hydroxylated α-Al2O3(0001), with 15.3 bridging OH per nm², P atom (in Cl2P; bonded to 2 Cl, and to O of the surface) of reacted PCl3 (split into Cl2P (on O) and HCl (with H from the slab, with no bond to the surface)), coverage 0.73 per nm² | r2SCAN+rVV10 (remark: other products may be lower) | shortest P–Cl bond length 2.13 angstrom | P-Cl bond length (max) 2.16 angstrom | P–O(surf) bond length 1.56 angstrom | height relative to the topmost heavy atom of the surface before adsorption 1.9 angstrom
clean NiAl(110) surface, P atom (bonded to 3 Cl, and to Ni of the surface) of intact adsorbed PCl3, surface coverage 1.08 nm⁻² | r2SCAN+rVV10 (remark: at best metastable, as a reacted form is lower) | shortest P–Cl bond length 2.06 angstrom | P-Cl bond length (max) 2.08 angstrom | P–Ni(surf) bond length 2.10 angstrom | height relative to the topmost heavy atom of the surface before adsorption 2.2 angstrom